compound; case; functional; remark; result
a-Zr2Al2O7; one triplet O2 molecule, at one cell's bottleneck, in a ring of 4 Al, 3 Zr and 7 O atoms, centred 1.49 Å from the nearest atom of the undisturbed glass, closest contact O to Al 2.04 Å, at the transition state; r2SCAN+rVV10; "a learned potential made the glass; bonds of the glass change; the search can miss sites where the gas takes an electron or reacts; for the intact gas, which may also react with the glass; the gas is partly an ion, which semilocal DFT favours; a lower path may be missing"; "total Bader charge of the molecule -0.32 e; integrated spin density on the molecule divided by the free-molecule value 0.86; molecular bond length 1.250 Å; maximum displacement magnitude among the glass matrix atoms 1.62 Å; strain energy of the glass network 3.41 eV"
a-TiSi2O6; one CO2 molecule, most favorable site in one cell, center to nearest glass atom 2.98 Å before insertion, shortest contact after insertion 2.88 Å for O–Ti, no thermal motion; r2SCAN+rVV10; "a learned potential made the glass; for the intact gas, which may also react with the glass"; "total Bader charge of the molecule -0.02 e; maximum intramolecular bond length d_max 1.173 Å; maximum displacement magnitude among the glass matrix atoms 0.10 Å; strain energy of the glass network 0.04 eV"
borosilicate glass with four B to 15 Si (modelled as Si30B8O72); one H2O molecule, at one cell's bottleneck, in a ring of 8 Si, 2 B and 10 O atoms, centred 2.24 Å from the nearest atom of the undisturbed glass, closest contact H to O 2.07 Å, at the transition state; r2SCAN+rVV10; the glass is a bond-switching model; "total Bader charge of the molecule 0.01 e; maximum intramolecular bond length d_max 0.969 Å; maximum displacement magnitude among the glass matrix atoms 0.53 Å; strain energy of the glass network 0.23 eV"
amorphous LaAlO3; one H2 molecule, at one cell's lowest site, centred 2.34 Å from the nearest atom of the undisturbed glass, closest contact H to O 2.10 Å, at rest; r2SCAN+rVV10; a learned potential made the glass; "total Bader charge of the molecule -0.03 e; molecular bond length 0.760 Å; maximum displacement magnitude among the glass matrix atoms 0.21 Å; strain energy of the glass network 0.06 eV"
organosilicate glass (SiCOH) with CH2 as a quarter of its bridges (modelled as Si32C16O48H32); one HF molecule, at one cell's bottleneck, in a ring of 11 Si, 5 C and 6 O atoms, centred 1.52 Å from the nearest atom of the undisturbed glass, closest contact F to H 2.17 Å, at the transition state; r2SCAN+rVV10; the glass is a bond-switching model; "total Bader charge of the molecule -0.02 e; molecular bond length 0.938 Å; maximum displacement magnitude among the glass matrix atoms 1.22 Å; strain energy of the glass network 0.19 eV"
a-GeO2; one NH3 molecule, at one cell's bottleneck, in a ring of 11 Ge and 11 O atoms, centred 1.67 Å from the nearest atom of the undisturbed glass, closest contact H to O 2.16 Å, at the transition state; r2SCAN+rVV10; "a learned potential made the glass; a lower path may be missing"; "total Bader charge of the molecule 0.05 e; maximum intramolecular bond length d_max 1.020 Å; maximum displacement magnitude among the glass matrix atoms 1.36 Å; strain energy of the glass network 0.68 eV"